DFT results

We ran LAK on r2SCAN geometries on an In atom (with a share of the trapped electrons; neighbours O at 2.12, 2.16 and 2.28 Å; nearest metal Zn at 2.60 Å; 1.79 Å from the defect) at an O vacancy (charge 0; the missing O was bonded to 1 In and 2 Zn; nearest metals Zn at 1.6 Å, In at 1.8 Å, Zn at 2.1 Å, Zn at 3.8 Å and In at 4.0 Å) in low-density a-InGaZnO4 model with ρ = 5.24 g·cm⁻³ (remark: such values missed their lab check, which had only other elements; a learned potential made the glass) and found that its C_Q(¹¹⁵In) is -308 MHz and its quadrupolar asymmetry is 0.44.